Computed values

| Formula | Symmetry | System | Functional | Remark | Result |
|---|---|---|---|---|---|
| amorphous In-Zn oxide (In:Zn = 5:1) | - | O atom (bonded to 3 In at 2.04 to 2.14 Å), defect-free, quenched sample 1 | r2SCAN with semicore states | such values missed their lab check; a learned potential made the glass | ¹⁷O quadrupolar coupling constant C_Q 4.70 MHz |
| wet-etch reaction in which aqueous HF₂⁻ breaks the Ge-Ge bond of germanium modeled as a GeH(GeH₃)F-GeH₃ cluster | - | plus 3 explicit H2O, etchant conc. 1 M, proceeding associatively | PBE0-D3(BJ)/SMD//B3LYP-D4 | this method missed its lab check; no saddle was found, so a constrained structure stands in for it | Gibbs energy of activation Δ‡G for TS1 measured from the isolated reactants (formation of the Ge-F bond, 25 °C) 43.4 kJ mol⁻¹; free energy of the second transition state (Ge–Ge bond breaking) with respect to the isolated reactants at 25 °C 139.5 kJ mol⁻¹ |
| GaN | - | aluminum-nitrogen pair (Al(Ga)–Nᵢ), charge state -1 | r2SCAN | - | Ga Bader charge (one atom, 3.7 Å from the defect center) 1.61 e |
| MgO | Fm-3m | Li on Mg's site next to a vacancy of Mg, in its lowest form at each charge | DD-r2SCAN | the supercell may bias an open shell's anisotropy; not checked against measurements | minimum dE_f/dε over defect orientations for biaxial tensile strain in the (001) plane, q = -1, EF at the VBM -48 meV/%; max. slope of formation energy vs. (001) biaxial tensile strain across orientational variants of the defect, q = -1, EF = VBM -27 meV/%; minimum ∂E_form/∂ε over orientations, uniaxial tension along [110] with lateral relaxation, charge state -1, Fermi level at Ev -23 meV/%; maximum strain derivative of the defect formation energy over orientations, uniaxial tension along [110], charge state -1, Fermi level at the VBM -6 meV/% |
| CuInP2S6-type monolayer of CuInP2Se6 | - | in a form that is antipolar, with alternate rows of cells reversed, on the polar form's lattice | r2SCAN | not checked against measurements | total-energy difference E_tot − E_tot(polar) -29.7 meV per 10-atom cell |
| platinum adatom on ruthenium (0001) | - | - | transition-state theory on PBEsol with r2SCAN+rVV10's prefactor | the same calculation in r2SCAN+rVV10 missed its lab check on barriers | jump rate per path along the easiest diffusion direction at 25 °C 4.4e+07 s⁻¹; jump rate per path along the easiest diffusion direction at 100 °C 3.7e+08 s⁻¹; jump rate per path along the easiest diffusion direction at 250 °C 4.3e+09 s⁻¹; jump rate per path along the easiest diffusion direction at 400 °C 1.7e+10 s⁻¹ |
| amorphous Al2O3 with 7.2 F per nm² | - | surface Al atom (bonded to F and 4 O, and to O of the adsorbate; 1.7 Å below the adsorbate-free surface's top heavy atom) beside intact adsorbed iPrOH, coverage 0.90 per nm² | r2SCAN ΔSCF on r2SCAN+rVV10 geometries | its lab check passed, but had no case like this; one small patch, and a learned potential made the glass; the surface is metastable, as it has a lower form; its calibration, in a metal, may not carry over | aluminum 2p3/2 ionisation energy referred to the adsorbate-free surface's vacuum level after calibration against a single measured line 81.84 eV |
| N–Kr pair (neutral atoms, isolated) | - | lowest-lying state found, classical elastic scattering, repulsive part of the interaction, vs. relative kinetic energy | scalar-relativistic ωB97M-V | not checked against measurements | diffusion cross-section Q⁽¹⁾ at E = 100 eV 2.60 Å²; diffusion cross-section Q⁽¹⁾ at E = 300 eV 1.51 Å²; diffusion cross-section Q⁽¹⁾ at E = 1000 eV 0.688 Å²; diffusion cross-section Q⁽¹⁾ at E = 3000 eV 0.300 Å² |
| C54 TiSi₂ (113) twin boundary with W substituting for Ti | - | coverage of 2.79 solute atoms per nm², with c the longest axis and a the shortest | PBEsol + Landauer transport | the same calculation in r2SCAN missed its lab check on pure metals' clean boundaries; the solute hardly binds there; the solute's site lies off the boundary plane; may not be converged | change in specific resistance relative to the clean grain boundary 0.4 fΩ m²; resistance-area product 2.06 fΩ m²; 1 − T̄ (T̄ = mean electron transmission probability) 55.3 %; specific Landauer conductance (per unit area) 0.2683 ×10¹⁵ S/m² |
| Ni(CH₂CHCH₂) surface species on a NiSi₂(111) slab with silicon termination | - | - | r2SCAN+rVV10//rev-vdW-DF2 | the same calculation in rev-vdW-DF2 missed its lab check | reaction energy of formation from solid nickel, gaseous CH₄ and gaseous H₂ 1.83 eV |
| non-crystalline In–Ga–Zn oxide with [In]:[Ga]:[Zn] = 1:2:1 | - | O atom (bonded to 1 In and 3 Zn; 3.04 Å from the defect) at an O vacancy holding one H (charge -1; as H on metal; the missing O was bonded to 1 In, 2 Ga and 1 Zn; nearest metals Ga at 1.6 Å, In at 1.8 Å, Ga at 2.1 Å, Zn at 2.6 Å and Zn at 3.6 Å) | HSE06 on r2SCAN geometries | such values missed their lab check; a learned potential made the glass; metals trap two of the electrons, and in HSE06 such forms are almost never as stable as charge +1; the sign means little, as η is near 1 | ¹⁷O quadrupolar coupling constant C_Q 1.96 MHz |
| the aqueous cleavage of the Si-Ge bond of Si(GeH3)(OH)2-GeH3 (a cluster model of SiGe) by HF with H3O⁺ | - | 3 further explicit waters, etchant at 1 mol/L, its parts already together, associative path | LC-ωPBE-D3(BJ)/SMD//B3LYP-D4 | this method missed its lab check; ωB97M-V's barriers for Ge and SiGe are far above those from measured etch rates | activation free energy at 25 °C (largest rise from the reactants or any earlier minimum) 97.2 kJ mol⁻¹; log10 of the per-bond transition state theory rate in s⁻¹ at 25 °C with 1 M preformed etchant complex -4.2 |
| Hf₀.₅Zr₀.₅O₂ (polar orthorhombic Pca2₁) doped with Zn on 3.12% of the cation sublattice and charge-balanced by vacancies on 1.56% of O sites | - | Zr₁₆Hf₁₅ZnO₆₃ SQS (one configuration), (001) film, in-plane strain 0% biaxial, single domain, long axis labelled 1, polarization axis labelled 3 with its sense taken from the fluorite parent | r2SCAN | not checked against measurements | second-order elastic constant C11 347 GPa; second-order elastic constant C22 384 GPa; second-order elastic constant C33 387 GPa; second-order elastic constant C23 127 GPa; second-order elastic constant C13 104 GPa; second-order elastic constant C12 132 GPa |
| reaction CFCl(g) + e⁻ → CCl⁺(g) + F⁻(g) + e⁻ | - | - | r2SCAN-D4//ωB97X-D3(BJ) | not checked against measurements | thermochemical threshold Eth(0 K) 10.75 eV |
| the reaction Mo(C6H6)2* + O* → Mo(C6H6)* + cyclo[CH(O)CHCHCHCHCH]* on Mo(321) | - | - | RPBE//rev-vdW-DF2 | a much lower path may exist; only an estimate, as no saddle converged | energy barrier measured from the isolated adsorbed reactants 2.33 eV |
| atomic Co adsorbed on Si-terminated CoSi2(111) precovered with 8.1 O per nm² | - | 1.12 nm² cell | rev-vdW-DF2 | this method missed its lab check on clean surfaces; the surface itself rearranges; the layer rearranges into a lower form than its reference; the layer has a lower arrangement that the search missed; the search may have missed a lower arrangement of the layer; may include a further rebuilding of the surface | formation energy against Co(s) -0.73 eV; change in E_ads with respect to the pristine surface (positive = less strongly bound) -0.49 eV |
| perovskite-type LaScO₃ | - | (110)-oriented film under +2% biaxial strain, Pnma phase, pseudocubic axes with a ≤ b, single domain, constant strain, T = 0 K | r2SCAN+rVV10 with PBEsol's Born charges and ε∞ | not checked against measurements | smallest principal component of the static permittivity tensor 29.1; principal static dielectric constant ε2 (ε1 ≤ ε2 ≤ ε3) 31.1; static relative permittivity εr (maximum principal value) 34.1 |
| Zr₄CuP | No. 124 | r2SCAN-relaxed structure | r2SCAN + spin-orbit coupling | - | ballistic conductance per unit area across the (001) plane 0.501 ×10¹⁵ S/m²; ballistic conductance per unit area across the (100) plane 0.355 ×10¹⁵ S/m²; ballistic conductance per unit area across the (110) plane 0.366 ×10¹⁵ S/m²; ballistic conductance per unit area across the (101) plane 0.466 ×10¹⁵ S/m²; ballistic conductance per unit area across the (111) plane 0.450 ×10¹⁵ S/m² |
| single F-for-O substitution in a low-density model of amorphous InGaZnO₄ at 5.53 g/cm³ | - | O site with Zn–O = 1.96 Å and In–O = 2.05, 2.07 Å before defect formation, EF = E_CBM, chemical potentials from ½F₂ and ½O₂ | HSE06 | a learned potential made the glass; not checked against measurements; one site in one model; the ion has left its site, so it's more like an interstitial near a neutral vacancy | energy required to form the defect in charge state -1 -0.67 eV |
| CH₂CNC_ads on nickel (111) | - | - | r2SCAN+rVV10//rev-vdW-DF2 | the same calculation in rev-vdW-DF2 missed its lab check | formation energy w.r.t. CH₄(g) + NH₃(g) + H₂(g) 5.31 eV |
| otherwise H-passivated (110) surface of Ge | - | band of the antisymmetric Ge-H stretch of GeH3 bonded to Ge (2 modes per cell) at the reacting site after the step GeH4(g) → GeH3* + H* (at two bonded surface atoms (bare Ge and bare Ge)), slab model with a cell area of 1.4 nm² | PBEsol | the product may have lower forms | mean length of the bonds involved in the stretch 1.537 Å |
| Si₃₂P₄O₇₄ model of phosphosilicate glass with one phosphorus atom per eight silicon atoms | - | one He atom, at the bottleneck of one simulation cell, within a ring of 5 Si, 1 P and 6 O, centered 2.12 Å from the nearest atom of the unperturbed glass, shortest contact He···O 2.33 Å | PBE0-D3(BJ) on r2SCAN+rVV10 geometries | not checked against measurements; the glass is a bond-switching model | permeation energy barrier ΔE_perm (top of the easiest pathway through the glass, with the free gas as zero) 0.31 eV; migration barrier from the lowest-energy site to the highest saddle point on the most favorable path through the glass 0.36 eV |
| amorphous Ga-Zn oxide (Ga:Zn = 2:1) | - | Ga atom (bonded to 4 O; 3.65 Å from the defect) at interstitial H (charge -1; as H on metal; nearest metals Ga at 1.6 Å, Zn at 1.8 Å, Ga at 2.9 Å, Ga at 3.2 Å and Zn at 3.2 Å) | r2SCAN | such values missed their lab check; a learned potential made the glass; usually not the lowest form at this charge; includes a lasting rearrangement of the glass; the sign means little, as η is near 1 | gallium-71 quadrupolar coupling C_Q -15.2 MHz; ηQ 0.91 |
| one Bi atom on free-standing monolayer 1H-WS2 with one W vacancy | - | where it lands, in a periodic sheet of 80 atoms | HSE06+rVV10 on r2SCAN+rVV10 geometries | - | highest occupied level relative to vacuum on the atom side -5.25 eV; bottom empty electronic level, measured from the vacuum level on the side where the atom sits -4.31 eV |
| the gas-phase ion-pair formation e⁻ + AlMe2(SMe) → AlMe2⁺ + SMe⁻ + e⁻ | - | - | CCSD(T)//ωB97X-D3(BJ) | not checked against measurements | thermochemical threshold Eth(0 K) 8.34 eV |
| amorphous In-Ga-Zn oxide (In:Ga:Zn = 1:1:2) | - | In atom (neighbours O at 2.14, 2.14, 2.15, 2.16, 2.33 and 2.35 Å; nearest metal In at 3.17 Å; 2.94 Å from the defect) at interstitial H (charge 0; as H on metal; nearest metals Zn at 1.8 Å, Ga at 2.7 Å, Zn at 2.9 Å, In at 2.9 Å and In at 3.2 Å) | LAK on r2SCAN geometries | a learned potential made the glass; the structure isn't a minimum in HSE06; this form is never the stable one in HSE06 | s-like net spin within the atom's PAW radius -0.002 electrons; p-projected spin density integrated over the atomic PAW sphere -0.002 electrons; atomic d spin population ρd within the PAW radius -0.001 electrons |
| InAs | - | sulfur at the arsenic position, q = +1, no scattering by free electrons or holes | r2SCAN + T-matrix and Boltzmann transport | this method missed its lab check on dopants that give free carriers; the defect's scattering is probably a little low; the host's gap nearly or wholly closes in this functional | phononic thermal conductivity at 300 K with 1 × 10¹⁷ defects per cubic centimeter 24.2 W/mK; lattice thermal conductivity at 300 K for a defect concentration of 1 × 10¹⁸ cm⁻³ 24.1 W/mK; lattice thermal conductivity κl (300 K, 1e19 defects/cm³) 23.6 W/mK; kph (300 K, defect conc. 1e20 cm⁻³) 20.4 W/mK; lattice thermal conductivity at 300 K for a defect concentration of 1 × 10²¹ cm⁻³ 12.1 W/mK |
| Be-substituted wurtzite ZnO (25% cation-site substitution) | - | (0001) film, +2% biaxial strain, one Zn₃₆Be₁₂O₄₈ SQS | r2SCAN+rVV10 | - | mean Bader charge on Zn atoms 1.29 e; mean Bader charge on Be atoms 1.77 e; mean Bader charge on O atoms -1.41 e |
| monoclinic ZrO₂ | No. 14 | chlorine-hydrogen pair (Cl(O)–Hᵢ), global-minimum configuration found for each charge state | r2SCAN | not checked against measurements | lowest principal elastic dipole moment at charge +2 and EF = Ev (positive sign: defect expands the lattice) -0.7 eV; intermediate principal value of the elastic dipole tensor (positive = expansive) for charge state +2, Fermi level at the VBM 6.0 eV; largest elastic dipole eigenvalue at charge +2, Fermi energy at the valence-band maximum (positive if the lattice expands) 21.3 eV |
| Si2N2O | Cmc21 | vacancy of O, charge +1, spin 1/2, about Cs symmetry, nucleus: O with 2 Si at 1.62 to 1.63 Å, 3.68 Å from the atom with the most spin, mean of 2 alike | HSE06 | this charge is never the stable one | smallest-magnitude principal value of the ¹⁷O hyperfine tensor -2.60 MHz; ¹⁷O A-tensor eigenvalue of intermediate magnitude -2.67 MHz; largest-magnitude principal value of the ¹⁷O hyperfine tensor -3.84 MHz; core contribution to the ¹⁷O Fermi contact term 0.23 MHz |
| the aqueous equilibrium H2SO3 ⇌ HSO3⁻ + H⁺ | - | ligand, in any protonation state: sulfite | DLPNO-CCSD(T)/CBS//B3LYP-D4 plus ωB97M-V/SMD solvation with no outer waters and a literature proton hydration energy | the same calculation in ωB97M-V/SMD missed its lab check; the method's mean absolute error on like measurements is 3.2 log units | pKa value at 25 °C -1.3 |
| amorphous HfO₂ film surface with an areal OH density of 6.7/nm² | - | reaction O-H* + HfCp(NMe2)3 → O-Hf(C5H5)(NMe2)2* + HNMe2 (HfCp(NMe2)3 = (cyclopentadienyl)tris(dimethylamido)hafnium) at a full inhibitor layer of benzenethiol (bound by PhSH + OH* → C6H5S* + H2O; 4.2 per nm²), lateral cell area 1.19 nm², under 10 Pa of gas | transition-state theory on HSE06-D3(BJ)//r2SCAN+rVV10 | not checked against measurements; a higher saddle may lie on the way; a surface atom is drawn up, over an unknown barrier; an unconfirmed saddle; one patch of a glass that a learned potential made; with estimated vibrations | Arrhenius activation energy of the reaction from the adsorbed state at 250 °C 3.33 eV; log10 of the rate constant from the adsorbed state in s⁻¹ at 250 °C -24.0; log10 γ (γ = reaction probability per collision) at 250 °C -35.7 |